Simulation summary

r2SCAN+rVV10 run on non-crystalline Al2O3 with 7.2 surface OH groups per square nanometer, reaction C4H11O3Si* + H2 → Si(nBu)(OH)3 + H* at a full inhibitor layer of butyltrihydroxysilane (bound by Si(nBu)(OH)3 + OH* → SiC4H11O3* + H2O; 3.6 per nm²), cell footprint 1.11 nm² (remark: one patch of a glass that a learned potential made; the slab has a lower form) finished: dTS(H–O) of the bond formed in the reaction = 1.11 Å, dTS(H–Al) of the bond formed in the reaction = 1.77 Å, interatomic H–H distance at the TS for a bond that breaks = 1.10 Å, O–Al separation at the saddle point for the bond that breaks = 2.08 Å, lower bound on the imaginary frequency of the transition state = 374 cm-1, zero-point correction to the TS energy referenced to the separated reactants = 0.13 eV
r2SCAN+rVV10 run on amorphous HfO2 with 6.7 OH per nm², reaction C3H4F3S* → C3H3F3 + S* + H* at a full inhibitor layer of CF3C2H4SH (bound by CF3C2H4SH + OH* → C3H4SF3* + H2O; 3.3 per nm²), 1.19 nm² cell (remark: one patch of a glass that a learned potential made) finished: dTS(H–O) of the bond formed in the reaction = 1.05 Å, S–C separation at the saddle point for the bond that breaks = 2.26 Å, C–H separation at the saddle point for the bond that breaks = 1.67 Å, lower bound on the imaginary frequency of the transition state = 286 cm-1